Relaxed structures from a DFT study of these cases:
- an O vacancy with added 2 Cl near the interface of SiO2 on Si(001) (model 2)
- an O vacancy near the interface of SiO2 on Si(001) (model 2)

They can include metastable forms and reference structures, such as a clean host or a free molecule. Learned potentials proposed many of the starting structures, and made any amorphous part.

A periodic cell (Cl2H6O83Si167, charge +2), relaxed in r2SCAN:
258
Lattice="12.1738 0 0 0 12.1738 0 0.0833 -0.0539 29.9199" pbc="T T T"
H 12.153 8.198 0.076
Si 9.094 6.968 0.208
Si 7.019 10.767 0.499
Si 4.099 5.234 0.665
O 7.873 7.939 0.679
Si 0.93 0.401 0.813
O 8.633 5.581 0.912
H 3.523 1.234 1.092
Si 10.069 3.004 1.077
O 3.836 6.784 1.065
Si 11.183 7.757 1.093
O 2.032 11.409 1.149
Si 4.908 1.764 1.195
Si 0.034 4.088 1.206
Si 10.901 11.634 1.249
Si 7.306 8.863 1.913
O 2.965 9.081 1.907
Si 6.136 0.049 2.187
Si 8.736 4.588 2.207
Si 1.131 2.322 2.29
Si 4.726 3.745 2.368
Si 3.53 7.633 2.413
Si 9.906 1.138 2.469
Si 12.058 6.053 2.455
Si 10.978 9.646 2.462
Si 2.501 10.552 2.453
Si 6.735 4.255 3.515
Si 5.592 7.982 3.508
Si 7.917 0.644 3.621
Si 9.015 9.179 3.628
Si 4.356 11.481 3.605
Si 2.955 2.976 3.672
Si 1.783 6.644 3.716
Si 10.273 5.44 3.812
Si 0.617 10.209 3.835
Si 11.637 1.797 3.858
Si 6.127 6.1 4.882
Si 3.67 1.134 4.969
Si 7.298 2.458 4.975
Si 2.393 4.802 5.045
Si 9.626 7.326 5.027
Si 4.925 9.688 5.002
Si 8.472 10.981 5.014
Si 10.97 3.636 5.147
Si 0.029 12.087 5.121
Si 1.214 8.403 5.158
Si 5.481 1.799 6.337
Si 4.284 5.446 6.301
Si 1.887 0.538 6.404
Si 9.101 3.007 6.406
Si 7.845 6.675 6.402
Si 11.483 7.857 6.43
Si 3.094 9.062 6.406
Si 6.694 10.336 6.405
Si 10.328 11.512 6.399
Si 0.61 4.242 6.479
Si 9.732 1.167 7.742
Si 4.872 3.622 7.702
Si 8.499 4.841 7.747
Si 3.672 7.227 7.738
Si 6.07 12.152 7.736
Si 1.248 2.366 7.759
Si 12.144 6.058 7.804
Si 7.265 8.498 7.756
Si 10.924 9.693 7.771
Si 2.456 10.881 7.759
Si 7.923 0.542 9.083
Si 11.58 1.742 9.098
Si 3.059 2.997 9.107
Si 6.669 4.215 9.101
Si 10.307 5.422 9.14
Si 1.82 6.678 9.118
Si 5.452 7.882 9.127
Si 9.099 9.076 9.117
Si 0.616 10.289 9.112
Si 4.266 11.532 9.114
Si 7.288 2.352 10.416
Si 10.952 3.561 10.442
Si 2.437 4.831 10.442
Si 3.64 1.154 10.485
Si 6.106 6.061 10.458
Si 9.728 7.268 10.475
Si 1.21 8.486 10.506
Si 4.822 9.703 10.483
Si 8.51 10.9 10.465
Si 12.182 12.093 10.487
Si 5.497 1.728 11.814
Si 9.101 2.926 11.774
Si 0.598 4.194 11.784
Si 4.261 5.456 11.788
Si 7.91 6.683 11.842
Si 11.537 7.877 11.849
Si 6.665 10.335 11.795
Si 10.361 11.45 11.837
Si 1.837 0.506 11.882
Si 3.017 9.12 11.891
Si 9.678 1.085 13.138
Si 1.243 2.385 13.143
Si 4.963 3.62 13.067
Si 8.55 4.784 13.086
Si 12.126 6.007 13.129
Si 3.648 7.255 13.174
Si 7.295 8.562 13.158
Si 6.015 12.073 13.233
Si 10.961 9.663 13.291
Si 2.397 10.874 13.366
Si 11.526 1.74 14.409
Si 3.181 2.971 14.401
Si 1.778 6.592 14.443
Si 6.741 4.247 14.474
Si 10.307 5.374 14.501
Si 5.485 7.928 14.489
Si 7.86 0.479 14.561
Si 9.063 9.175 14.607
Si 4.266 11.446 14.74
Si 0.572 10.209 14.783
Si 2.622 4.821 15.694
Si 9.315 7.136 15.737
Si 7.432 2.432 15.769
Si 10.987 3.53 15.839
Si 6.323 6.167 15.775
Si 12.09 0.04 15.931
Si 3.735 1.254 15.913
Si 1.133 8.181 16.041
Si 4.843 9.526 16.11
Si 8.455 10.943 16.133
O 7.834 6.642 16.364
Si 0.951 3.539 16.8
Si 1.644 1.254 16.98
Si 4.244 5.971 17.049
Si 11.206 7.466 17.102
Si 10.098 0.189 17.248
Si 5.641 1.997 17.174
Si 9.325 2.52 17.203
Si 3.223 8.179 17.335
Si 6.724 9.947 17.543
O 6.217 0.845 18.144
O 5.46 3.318 18.103
Cl 10.909 5.713 18.222
O 11.139 8.64 18.222
H 1.769 0.912 18.417
O 9.014 3.243 18.654
Si 4.411 4.372 18.745
O 3.076 8.597 18.916
Si 1.512 3.956 18.956
Si 6.071 11.658 18.999
O 3.07 3.487 19.063
Si 7.289 8.411 19.343
Cl 1.638 5.956 19.387
O 8.847 7.882 19.387
O 6.273 7.137 19.464
Si 10.19 8.781 19.531
O 9.67 10.293 19.52
Si 10.43 11.721 19.48
O 4.548 11.596 19.555
O 12.009 11.684 19.878
O 0.584 3.214 20.014
O 4.966 4.967 20.135
O 7.104 11.746 20.245
Si 8.852 3.238 20.279
Si 3.049 8.445 20.545
H 7.055 9.226 20.555
O 2.3 0.068 20.723
O 9.652 0.337 20.655
O 7.805 2.073 20.676
Si 5.433 6.421 20.675
O 11.094 8.592 20.826
O 10.314 2.995 20.919
Si 3.694 11.427 20.919
O 8.23 4.574 20.958
O 4.141 7.338 21.021
Si 8.095 0.537 21.081
O 1.556 8.154 21.083
Si 0.741 -0.022 21.155
O 3.458 9.86 21.182
Si 11.865 2.852 21.307
O 0.145 1.364 21.73
Si 0.092 7.966 21.738
O 11.852 6.41 21.834
O 6.372 6.11 21.958
O 4.55 11.961 22.173
Si 7.365 4.868 22.318
O 0.688 11.043 22.306
H 7.923 0.288 22.512
O 12.177 3.855 22.512
O 6.557 3.533 22.775
Si 12.041 5.366 23.041
O 12.21 8.707 23.186
O 8.31 5.267 23.575
Si 12.213 10.284 23.56
Si 4.615 0.113 23.748
O 4.983 1.673 23.85
O 1.23 5.821 23.755
O 10.712 10.852 23.771
Si 6.16 2.73 24.127
O 10.845 5.493 24.103
O 3.165 11.975 24.41
O 5.721 11.431 24.543
Si 9.469 4.882 24.643
O 7.417 1.919 24.768
O 9.635 3.269 24.783
O 8.219 10.725 24.78
O 6.345 8.925 24.943
O 0.959 10.564 24.875
O 5.614 6.402 24.981
Si 9.743 11.17 25.027
O 3.285 5.164 25.073
O 5.611 3.804 25.186
Si 1.71 5.409 25.224
O 9.717 0.609 25.256
Si 6.729 10.448 25.312
Si 8.89 1.992 25.442
Si 2.389 11.043 25.471
O 0.96 4.015 25.622
Si 4.796 5.129 25.565
Si 6.053 7.66 25.891
O 3.286 9.77 25.895
O 9.195 5.543 26.093
O 1.357 6.633 26.227
O 10.334 10.218 26.199
O 2.875 2.519 26.54
H 3.175 1.619 26.685
O 0.38 1.568 26.849
Si 1.322 2.914 26.755
O 7.373 7.325 26.766
O 2.172 11.884 26.849
O 4.85 7.98 26.924
O 6.638 10.609 26.945
O 8.749 2.264 27.032
O 4.792 5.245 27.178
Si 8.291 6.11 27.297
Si 3.714 9.048 27.289
O 12.014 8.483 27.48
Si 11.14 9.861 27.54
Si 1.113 7.445 27.601
Si 0.878 0.243 27.671
O 7.362 4.9 27.842
O 12.059 11.166 27.849
O 2.419 8.348 27.957
O 5.572 2.965 28.09
O 1.099 3.699 28.141
O 5.466 0.344 28.249
Si 5.827 4.556 28.189
O 4.394 10.111 28.324
Si 5.806 10.921 28.321
O 9.349 0.153 28.46
Si 8.893 1.712 28.523
O 9.201 6.674 28.523
O 10.015 9.78 28.735
O 0.94 6.295 28.755
Si 5.898 1.704 29.029
O 1.264 0.741 29.17
O 7.495 1.72 29.333
Si 1.318 4.789 29.282
O 9.891 2.643 29.395
Si 9.406 11.09 29.541
O 2.884 4.701 29.747
O 5.515 5.128 29.667

A periodic cell (Cl2H6O83Si167, charge +1, net moment 1 μB), relaxed in r2SCAN:
258
Lattice="12.1738 0 0 0 12.1738 0 0.0833 -0.0539 29.9199" pbc="T T T"
H 12.131 8.182 0.067
Si 9.073 6.939 0.191
Si 7.019 10.739 0.528
Si 4.117 5.235 0.668
O 7.858 7.921 0.659
Si 0.935 0.395 0.808
O 8.61 5.563 0.911
H 3.521 1.222 1.113
Si 10.064 2.995 1.068
O 3.862 6.784 1.065
Si 11.163 7.744 1.086
O 2.038 11.406 1.147
Si 4.908 1.748 1.209
Si 0.029 4.083 1.211
Si 10.904 11.631 1.247
Si 7.312 8.833 1.923
O 2.974 9.083 1.898
Si 6.14 0.04 2.204
Si 8.734 4.577 2.213
Si 1.131 2.319 2.293
Si 4.735 3.742 2.369
Si 3.536 7.634 2.417
Si 9.913 1.137 2.468
Si 12.051 6.052 2.457
Si 10.982 9.642 2.459
Si 2.505 10.55 2.457
Si 6.738 4.26 3.526
Si 5.588 7.988 3.509
Si 7.922 0.651 3.627
Si 9.02 9.177 3.62
Si 4.35 11.485 3.614
Si 2.953 2.989 3.676
Si 1.785 6.656 3.708
Si 10.267 5.442 3.813
Si 0.62 10.21 3.83
Si 11.637 1.8 3.864
Si 6.128 6.112 4.892
Si 3.672 1.149 4.976
Si 7.303 2.466 4.985
Si 9.63 7.332 5.035
Si 4.93 9.699 5.014
Si 8.477 10.983 5.013
Si 2.389 4.818 5.051
Si 0.034 12.092 5.127
Si 10.966 3.641 5.152
Si 1.213 8.412 5.165
Si 5.481 1.821 6.347
Si 4.285 5.468 6.306
Si 1.884 0.555 6.414
Si 9.101 3.025 6.421
Si 7.848 6.695 6.407
Si 11.485 7.875 6.431
Si 3.091 9.083 6.404
Si 6.694 10.353 6.407
Si 10.319 11.533 6.401
Si 0.606 4.258 6.483
Si 6.085 0.003 7.741
Si 4.878 3.65 7.715
Si 3.671 7.255 7.745
Si 9.727 1.185 7.762
Si 1.241 2.385 7.771
Si 8.496 4.863 7.763
Si 12.134 6.075 7.814
Si 7.271 8.521 7.77
Si 10.916 9.716 7.774
Si 2.468 10.905 7.773
Si 7.911 0.578 9.115
Si 11.569 1.776 9.119
Si 3.056 3.037 9.108
Si 6.679 4.242 9.126
Si 1.817 6.709 9.118
Si 5.453 7.907 9.132
Si 9.095 9.118 9.135
Si 0.597 10.333 9.103
Si 4.28 11.568 9.119
Si 10.305 5.457 9.156
Si 3.661 1.205 10.484
Si 7.29 2.385 10.467
Si 10.936 3.596 10.469
Si 2.425 4.866 10.456
Si 6.092 6.086 10.479
Si 9.709 7.305 10.495
Si 1.187 8.53 10.488
Si 4.863 9.744 10.488
Si 8.521 10.944 10.505
Si 12.178 12.127 10.509
Si 9.109 2.959 11.828
Si 0.58 4.263 11.801
Si 4.252 5.478 11.81
Si 3.002 9.206 11.821
Si 1.843 0.589 11.857
Si 5.481 1.786 11.859
Si 7.894 6.717 11.863
Si 11.519 7.941 11.857
Si 6.694 10.349 11.851
Si 10.358 11.508 11.892
Si 1.237 2.453 13.145
Si 8.493 4.813 13.114
Si 3.609 7.346 13.085
Si 9.732 1.149 13.239
Si 4.905 3.649 13.168
Si 12.065 6.069 13.151
Si 7.339 8.571 13.239
Si 10.945 9.704 13.339
Si 2.434 10.969 13.307
Si 6.044 12.121 13.255
Si 1.752 6.747 14.368
Si 5.409 7.993 14.427
Si 11.613 1.838 14.51
Si 3.081 3.031 14.493
Si 6.719 4.263 14.541
Si 10.241 5.406 14.524
Si 7.881 0.503 14.6
Si 0.608 10.377 14.705
Si 4.264 11.515 14.728
Si 9.135 9.071 14.753
Si 2.546 4.994 15.656
Si 6.191 6.238 15.727
Si 7.414 2.428 15.851
Si 10.909 3.608 15.897
Si 1.243 8.434 15.929
Si 12.179 0.127 16.004
Si 3.677 1.279 15.965
Si 9.299 6.926 16.044
Si 4.862 9.595 16.089
Si 8.496 10.933 16.13
O 7.607 6.958 16.211
Si 0.723 4.285 16.928
Si 11.417 7.642 16.945
Si 4.158 6.048 17.042
Si 10.134 0.174 17.216
Si 5.578 2.009 17.197
Si 9.318 2.465 17.271
Si 3.237 8.271 17.287
Si 1.846 0.776 17.368
Si 6.735 9.998 17.524
Cl 9.298 5.584 17.818
O 5.319 3.391 18.013
H 2.248 11.762 18.164
O 6.043 0.93 18.309
Cl 0.357 5.989 18.264
O 11.13 8.531 18.265
Si 1.527 2.833 18.547
Si 4.258 4.398 18.705
O 9 2.92 18.822
O 3.022 8.593 18.882
Si 6.075 11.66 19.025
O 2.921 3.528 19.052
Si 7.196 8.439 19.343
O 6.234 7.115 19.426
Si 10.516 11.724 19.426
O 8.762 7.968 19.483
Si 10.161 8.766 19.54
O 9.748 10.305 19.484
O 4.596 11.408 19.65
O 0.46 2.876 19.767
O 12.098 11.688 19.841
O 4.869 4.941 20.096
O 7.181 11.736 20.209
Si 8.869 3.111 20.429
Si 2.974 8.365 20.492
O 9.741 0.346 20.6
Si 5.392 6.38 20.623
H 6.856 9.229 20.551
O 2.359 0.049 20.799
O 11.046 8.551 20.845
O 1.486 7.911 20.919
O 7.878 1.975 21.022
O 8.19 4.482 20.975
O 4.095 7.293 20.966
Si 3.695 11.302 20.984
Si 8.202 0.399 21.136
O 10.352 3.02 21.066
Si 11.929 2.754 21.223
O 3.272 9.767 21.216
Si 0.782 12.101 21.173
Si 0.061 7.863 21.682
O 0.178 1.296 21.777
O 11.79 6.32 21.774
O 6.335 6.068 21.906
O 4.589 11.753 22.241
O 0.275 3.832 22.293
Si 7.316 4.829 22.313
O 0.672 10.954 22.276
H 8.106 12.087 22.512
O 6.467 3.535 22.803
Si 12.074 5.255 22.943
O 0.092 8.607 23.129
Si 12.226 10.179 23.536
O 8.268 5.234 23.569
O 1.18 5.802 23.742
Si 4.605 0.028 23.79
O 4.943 1.599 23.789
O 10.719 10.734 23.768
O 10.845 5.256 23.972
Si 6.091 2.673 24.119
O 3.144 11.898 24.417
Si 9.449 4.783 24.59
O 5.725 11.417 24.637
O 9.565 3.171 24.724
O 7.345 1.861 24.768
O 0.973 10.446 24.847
O 8.218 10.617 24.773
O 6.312 8.881 24.943
O 3.253 5.195 25.049
O 5.622 6.339 24.972
Si 9.737 11.085 25.01
O 9.666 0.529 25.208
O 5.501 3.719 25.194
Si 1.67 5.393 25.21
Si 6.733 10.389 25.345
Si 8.834 1.909 25.414
Si 4.758 5.095 25.543
Si 2.386 10.95 25.477
O 0.987 3.964 25.61
Si 6.061 7.603 25.881
O 3.319 9.688 25.873
O 9.229 5.461 26.052
O 1.294 6.604 26.221
O 10.333 10.177 26.208
O 2.907 2.401 26.595
O 7.407 7.257 26.707
O 0.447 1.545 26.821
Si 1.379 2.895 26.771
O 4.879 7.912 26.941
O 2.132 11.723 26.871
O 8.744 2.208 27.002
O 6.681 10.531 26.978
H 3.636 2.692 27.152
O 4.735 5.189 27.161
Si 8.302 6.029 27.251
Si 3.74 8.993 27.283
O 12.029 8.496 27.505
Si 1.106 7.427 27.603
Si 11.133 9.864 27.565
Si 0.901 0.216 27.667
O 7.324 4.827 27.756
O 2.44 8.293 27.939
O 11.998 11.203 27.87
O 5.45 2.931 28.089
O 1.14 3.693 28.143
Si 5.794 4.522 28.168
O 5.515 0.298 28.254
O 4.415 10.064 28.31
Si 5.832 10.87 28.342
O 9.278 0.138 28.484
Si 8.872 1.708 28.516
O 9.173 6.59 28.506
O 9.996 9.77 28.747
O 0.935 6.281 28.757
Si 5.871 1.676 29.034
O 1.283 0.728 29.163
O 7.465 1.812 29.303
Si 1.325 4.782 29.297
O 9.885 2.631 29.379
O 5.521 5.12 29.639
Si 9.388 11.078 29.566
O 2.898 4.704 29.748

A periodic cell (Cl2H6O83Si167), relaxed in r2SCAN:
258
Lattice="12.1738 0 0 0 12.1738 0 0.0833 -0.0539 29.9199" pbc="T T T"
H 12.114 8.187 0.06
Si 9.064 6.955 0.194
Si 7.027 10.757 0.529
O 7.842 7.936 0.642
Si 4.098 5.236 0.657
Si 0.928 0.414 0.815
O 8.597 5.577 0.907
O 3.811 6.781 1.046
H 3.521 1.234 1.075
Si 10.061 3.014 1.095
Si 11.151 7.758 1.089
O 2.028 11.417 1.136
Si 4.904 1.763 1.202
Si 0.024 4.101 1.229
Si 10.899 11.651 1.246
Si 7.299 8.839 1.92
O 2.957 9.088 1.878
Si 6.129 0.053 2.2
Si 8.717 4.593 2.214
Si 1.12 2.33 2.304
Si 4.719 3.751 2.366
Si 3.511 7.636 2.405
Si 2.492 10.555 2.446
Si 9.903 1.149 2.476
Si 12.033 6.069 2.467
Si 10.969 9.659 2.454
Si 6.722 4.266 3.524
Si 5.564 7.986 3.486
Si 7.907 0.658 3.626
Si 9.007 9.183 3.607
Si 4.334 11.486 3.602
Si 2.943 2.993 3.68
Si 1.773 6.665 3.705
Si 10.247 5.452 3.814
Si 0.612 10.214 3.818
Si 11.627 1.802 3.873
Si 6.1 6.113 4.888
Si 3.655 1.146 4.971
Si 7.283 2.469 4.985
Si 2.363 4.822 5.049
Si 9.605 7.342 5.033
Si 4.91 9.697 4.999
Si 8.458 10.986 5.003
Si 0.023 12.092 5.123
Si 10.941 3.643 5.151
Si 1.188 8.418 5.159
Si 5.463 1.811 6.347
Si 4.261 5.459 6.304
Si 1.87 0.541 6.411
Si 9.084 3.018 6.424
Si 7.825 6.69 6.397
Si 11.465 7.873 6.42
Si 3.072 9.074 6.387
Si 6.673 10.341 6.391
Si 10.301 11.53 6.387
Si 0.586 4.248 6.481
Si 6.067 -0.013 7.732
Si 4.843 3.634 7.715
Si 3.64 7.253 7.734
Si 9.71 1.174 7.761
Si 1.212 2.368 7.766
Si 8.466 4.856 7.759
Si 12.103 6.071 7.803
Si 7.243 8.515 7.761
Si 10.891 9.717 7.758
Si 2.451 10.89 7.763
Si 7.895 0.547 9.107
Si 11.554 1.749 9.129
Si 3.022 3.002 9.114
Si 6.653 4.224 9.116
Si 10.288 5.438 9.148
Si 1.788 6.697 9.106
Si 5.424 7.895 9.12
Si 9.075 9.101 9.115
Si 0.568 10.32 9.085
Si 4.263 11.534 9.109
Si 7.251 2.355 10.446
Si 2.384 4.849 10.438
Si 3.613 1.148 10.482
Si 10.917 3.579 10.466
Si 6.051 6.075 10.46
Si 9.69 7.296 10.476
Si 1.152 8.527 10.471
Si 4.841 9.726 10.493
Si 8.505 10.913 10.503
Si 12.157 12.092 10.524
Si 5.44 1.731 11.826
Si 9.084 2.913 11.79
Si 0.565 4.239 11.811
Si 4.213 5.455 11.783
Si 7.871 6.704 11.823
Si 2.956 9.198 11.81
Si 1.815 0.522 11.899
Si 11.496 7.914 11.852
Si 6.682 10.315 11.856
Si 10.341 11.447 11.906
Si 8.443 4.785 13.034
Si 3.545 7.334 13.038
Si 1.222 2.418 13.146
Si 4.828 3.592 13.105
Si 9.698 1.108 13.206
Si 12.055 6.064 13.156
Si 7.328 8.533 13.244
Si 6.01 12.088 13.248
Si 10.942 9.645 13.384
Si 2.387 10.891 13.389
Si 6.659 4.194 14.418
Si 10.19 5.364 14.445
Si 1.754 6.723 14.397
Si 5.351 7.964 14.356
Si 11.575 1.788 14.459
Si 3.061 3 14.507
Si 7.857 0.473 14.571
Si 9.117 9.086 14.814
Si 0.563 10.258 14.849
Si 4.255 11.485 14.753
Si 5.997 6.118 15.571
Si 2.464 4.942 15.675
Si 7.392 2.423 15.772
Si 10.908 3.588 15.802
Si 9.031 6.88 15.845
Si 12.138 0.114 15.994
Si 3.679 1.265 15.991
O 7.418 6.801 16.088
Si 1.312 8.284 16.112
Si 4.925 9.554 16.065
Si 8.488 10.966 16.162
Si 0.52 4.532 16.956
Si 4.128 6.008 17
Si 10.098 0.25 17.213
Si 5.626 1.992 17.179
Si 9.302 2.522 17.172
Si 1.768 0.901 17.319
Si 3.366 8.29 17.328
Si 6.765 9.951 17.523
Cl 9.427 5.888 17.652
Si 0.325 6.772 17.734
O 5.452 3.359 18.049
O 6.218 0.888 18.215
H 2.138 11.977 18.246
Si 1.49 3.006 18.456
Si 4.327 4.374 18.628
O 11.398 7.532 18.644
O 9.024 3.114 18.691
O 10.621 10.014 18.741
O 3.01 3.448 18.871
O 3.185 8.729 18.918
Si 6.068 11.643 18.967
Cl 1.704 6.148 19.231
Si 10.695 11.551 19.276
O 6.434 7.068 19.447
Si 7.333 8.446 19.377
O 8.942 8.161 19.539
Si 10.502 8.584 19.47
O 4.567 11.597 19.577
O 0.636 2.935 19.828
O 12.193 11.864 19.841
O 4.868 4.973 20.032
O 7.097 11.585 20.216
Si 8.952 3.017 20.305
Si 3.14 8.479 20.534
O 9.697 11.783 20.538
Si 5.48 6.366 20.583
H 6.921 9.185 20.587
O 8.094 1.734 20.753
O 2.419 0.093 20.864
O 10.436 2.815 20.89
O 11.183 8.785 20.915
Si 8.255 0.155 21.048
O 8.277 4.326 20.985
O 4.239 7.351 20.953
Si 3.798 11.422 20.984
O 1.651 8.219 21.126
Si 0.842 0.008 21.208
Si 12.007 2.784 21.207
O 3.568 9.856 21.249
O 11.894 6.504 21.787
Si 0.178 8.053 21.766
O 0.285 1.377 21.86
O 6.391 5.952 21.865
O 4.691 11.943 22.222
O 0.15 3.95 22.257
Si 7.366 4.72 22.28
O 0.686 11.009 22.285
H 8.119 12.051 22.476
O 6.54 3.401 22.744
Si 12.068 5.383 22.927
O 0.117 8.706 23.254
O 8.262 5.17 23.559
Si 0.067 10.293 23.579
Si 4.645 0.087 23.801
O 1.195 5.827 23.753
O 10.731 10.842 23.778
O 4.949 1.657 23.937
O 10.819 5.395 23.94
Si 6.153 2.69 24.146
O 3.179 11.911 24.39
Si 9.472 4.819 24.584
O 5.753 11.447 24.634
O 9.655 3.212 24.74
O 7.413 1.901 24.806
O 8.245 10.689 24.804
O 5.584 6.428 24.945
O 6.354 8.928 24.948
O 0.968 10.595 24.894
O 3.273 5.165 25.026
Si 9.767 11.144 25.04
O 5.624 3.832 25.147
Si 1.693 5.397 25.209
O 9.721 0.581 25.27
Si 8.903 1.967 25.447
Si 6.76 10.435 25.36
Si 4.784 5.145 25.517
Si 2.415 11.021 25.493
O 0.985 3.979 25.601
Si 6.064 7.654 25.879
O 3.307 9.727 25.883
O 9.224 5.492 26.042
O 1.347 6.606 26.236
O 10.37 10.198 26.203
O 2.912 2.479 26.624
O 7.4 7.269 26.703
O 0.457 1.561 26.817
Si 1.367 2.926 26.781
O 4.893 7.971 26.947
O 2.201 11.804 26.89
O 8.8 2.285 27.026
O 6.69 10.563 26.991
O 4.761 5.229 27.134
H 3.618 2.722 27.232
Si 8.302 6.05 27.252
Si 3.743 9.037 27.293
O 12.049 8.503 27.495
Si 1.129 7.439 27.61
Si 11.166 9.882 27.563
Si 0.933 0.246 27.674
O 7.332 4.847 27.764
O 12.057 11.206 27.859
O 2.454 8.319 27.95
O 5.449 2.96 28.077
O 1.075 3.723 28.141
O 5.528 0.333 28.249
Si 5.796 4.551 28.159
O 4.413 10.111 28.316
Si 5.84 10.904 28.356
O 9.279 0.168 28.474
Si 8.891 1.743 28.529
O 9.175 6.612 28.503
O 10.02 9.803 28.735
O 0.949 6.302 28.768
Si 5.878 1.711 29.032
O 1.282 0.767 29.172
O 7.472 1.855 29.292
Si 1.312 4.793 29.306
O 9.903 2.647 29.403
O 5.506 5.143 29.628
Si 9.395 11.104 29.558
O 2.895 4.682 29.717
